Within mBEEF, Ag8Al [I4/mmm] (ε_biax = -3% in the (110) plane) is found to have a near-Fermi-level density of states (DOS, window half-width ≈ 0.2 eV) of 0.266 states/eV per atom.

Ga2AlAsBi2 [P3m1] was studied in DFT-HSE06, where its near-Fermi-level density of states (DOS, window half-width ≈ 0.2 eV) equals 0.042 states/eV per atom.

CaHgNi4 [F-43m] was studied in DFT-HSE06 (remark: doubtful: the cells may be in different spin or electronic states, so their differences needn't come from the stated change), where its near-Fermi-level density of states (DOS, window half-width ≈ 0.2 eV) equals 0.443 states/eV per atom.

Within DFT-PBEsol, titanium monoaluminide [P63/mmc] is found to have a near-Fermi-level density of states (DOS, window half-width ≈ 0.2 eV) of 1.129 states/eV per atom and an average band velocity magnitude at E_F of 3.181 10⁵ m/s.